First-principles data

Within r2SCAN-L, a neutral platinum vacancy (V_Pt) in trigonal Pt-Cu-Al compound PtCu₂Al₂ in #156 (30-site supercell) is found to have a density of states within about 0.4 eV of the Fermi energy of 0.363 states/eV per atom.